Simulation summary

r2SCAN+rVV10 run on tetragonal TiGa3(112)/monoclinic YNbO4(010) interface (remark: this method failed a lab check: work of separation) finished: W_sep = 1.08 J/m^2